Simulation summary

Within DD-PBE0 on HSE06 geometries, Ga on Zn's site next to interstitial O in InGaZnO4 (P2/m) (Ga and Zn ordered in rows, charge 0, spin 1/2, about C1 symmetry, nucleus: Ga with 5 O at 1.88 to 1.92 Å, part of the defect, 1.88 Å from the atom with the most spin) (remark: this charge is never the stable one; the isotropic part lacks core polarization) is found to have an isotropic ⁶⁹Ga hyperfine coupling a of -106 MHz and an axial ⁶⁹Ga hyperfine coupling b (A∥ = a + 2b) of 2.34 MHz.
As on O's site in beta-Ga2O3 (C2/m) (charge +2, spin 1/2, on the O site with 3 Ga at a mean 1.91 Å, about C1 symmetry, nucleus: Ga with 5 O at 1.91 to 2.07 Å and 1 As at 2.48 Å, 2.48 Å from the atom with the most spin) was studied in DD-PBE0 on HSE06 geometries (remark: this charge is never the stable one; the isotropic part lacks core polarization), where its isotropic ⁶⁹Ga hyperfine coupling a equals 211 MHz and its axial ⁶⁹Ga hyperfine coupling b (A∥ = a + 2b) equals 18.7 MHz.
As on N's site next to a vacancy of Ga in wurtzite GaN (P63mc) (charge -2, spin 1/2, about Cs symmetry, nucleus: Ga with 3 N at 1.95 to 1.97 Å and 1 As at 2.36 Å, 2.36 Å from the atom with the most spin, mean of 2 alike) was studied in DFT-HSE06 (remark: the isotropic part lacks core polarization), where its isotropic ⁶⁹Ga hyperfine coupling a equals 82.7 MHz and its axial ⁶⁹Ga hyperfine coupling b (A∥ = a + 2b) equals 12.1 MHz.